Calculated properties

| compound | case | theory | remark | result |
|---|---|---|---|---|
| Si2H6(ads) on Rh(111) with an initial acetylacetonate coverage of 1.9 per nm² | 1.57 nm² cell, acac: acetylacetonate | r2SCAN+rVV10//rev-vdW-DF2 | the same calculation in rev-vdW-DF2 missed its lab check on clean surfaces; an adsorbed state may be short-lived; only a state on top of the layer, and a chemisorbed one may have been missed; it may split as it lands; the slab's lower magnetic state isn't used | adsorption energy (negative if bound) -0.30 eV |
| H2O on an otherwise clean Mo(110) surface | 0.89 intact molecules per nm² | rev-vdW-DF2 | the same calculation in r2SCAN+rVV10 missed its lab check; at best metastable, as a reacted form is lower in r2SCAN+rVV10 | adsorption energy (negative if bound) -0.68 eV |
| atomic F adsorbed on Si-terminated tetragonal MoSi2(112) precovered with 9.7 F per nm² | slab cell with a surface area of 1.24 nm² | rev-vdW-DF2 | this method missed its lab check on clean surfaces; the surface itself rearranges; may include a further rebuilding of the surface | adsorption energy (negative if bound) -4.71 eV; change in adsorption energy from the clean surface (positive if weaker) 0.90 eV |
| tBuNH2 adsorbed on a free monolayer of MoS2 | 0.72 intact molecules per nm² | RPBE-D3//r2SCAN+rVV10 | not checked against measurements | adsorption energy (negative if bound) -0.39 eV |
| SiH3(NEt2) adsorbed on fluorinated monoclinic HfO2(-111), with 18.3 F per nm² | 0.76 intact molecules per nm² | RPBE-D3//r2SCAN+rVV10 | not checked against measurements; the surface is metastable, as it has a lower form; a bond of the surface opens | adsorption energy (negative if bound) -0.67 eV |
| HCl adsorbate on a clean CoSi2(111) substrate ending in a Si/Co/Si trilayer | 0.91 intact molecules per nm² | vdW-DF2 | not checked against measurements | adsorption energy (negative if bound) -0.18 eV |
| SiI3N(C(CH3)(NCH(CH3)2))(CH(CH3)2) adsorbate on the Ni/Si-terminated NiSi(111) slab | - | optB88-vdW//rev-vdW-DF2 | the same calculation in rev-vdW-DF2 missed its lab check; a lower, chelated state may have been missed | adsorption energy (negative if bound) -0.91 eV; formation energy (against CH4(g), NH3(g), SiH4(g), HI(g) and H2(g)) 3.01 eV |
| adsorbed SiH3Cl on hydroxylated alpha-Al2O3(0001), 15.3 bridging OH/nm² | 0.73 intact molecules per nm² | rev-vdW-DF2//r2SCAN+rVV10 | not checked against measurements | adsorption energy (negative if bound) -0.40 eV |
| surface-bound SiCl2F2 on silicon-terminated NiSi2(111) | - | RPBE//rev-vdW-DF2 | the same calculation in rev-vdW-DF2 missed its lab check | adsorption energy (negative if bound) 0.17 eV; formation energy (against HF(g), SiH4(g), HCl(g) and H2(g)) -3.51 eV |
| surface-bound CH3Cl on aluminum-terminated RuAl(100) | - | r2SCAN+rVV10//rev-vdW-DF2 | the same calculation in rev-vdW-DF2 missed its lab check | adsorption energy (negative if bound) -0.40 eV; formation energy (against CH4(g), HCl(g) and H2(g)) 0.54 eV |
| HexSH adsorbed on bare RuO2(110) | coverage 0.85 per nm², intact | r2SCAN+rVV10 | this method missed its lab check; the slab's magnetism is unchecked; the slab's magnetism is probably much exaggerated; at best metastable, as a reacted form is lower in r2SCAN+rVV10 | adsorption energy (negative if bound) -2.57 eV |
| adsorption structure of CHF3 on unterminated cubic TaN(100), distorted | 0.65 intact molecules per nm² | rev-vdW-DF2 | the same calculation in r2SCAN+rVV10 missed its lab check; the thin slab distorts; the surface is metastable, as it has a lower form | adsorption energy (negative if bound) -0.28 eV |